Simulation summary

Calculations on Sc2Co3Cu2Au2 (Fmm2) with DFT (r2SCAN) (remark: doubtful: the cell and its end members may not have kept one structure) yield a ΔH_mix relative to Sc₂Co₃Cu₄ (Fmmm) and Sc₂Co₃Au₄ (Fmmm) of -39.83 meV/atom.

Calculations on Sc₂Co₃CuAu₃ (Cm) with BEEF-vdW (remark: doubtful: it includes the strain energy of another functional's geometry) yield a ΔH_mix relative to Sc₂Co₃Cu₄ (Fmmm) and Sc₂Co₃Au₄ (Fmmm) of -13.13 meV/atom.